Formula	System	Method	Remark	Ground-state q_Bader(Mg) [e]
β-trisilicon tetranitride	antisite silicon on the nitrogen sublattice complexed with magnesium incorporated on the silicon sublattice, charge +3, on the N site with 3 Si at 1.73 to 1.74 Å, atom: Mg with 6 N at 2.24 to 2.82 Å and 2 Si at 2.89 Å, part of the defect	DFT-r2SCAN	the vacancy's electrons may be shared out unevenly	1.69
zincblende indium(III) phosphide	silicon incorporated on the indium sublattice complexed with magnesium incorporated on the indium sublattice, charge 0, atom: Mg with 4 P at 2.49 to 2.58 Å, part of the defect	DFT-r2SCAN	-	1.55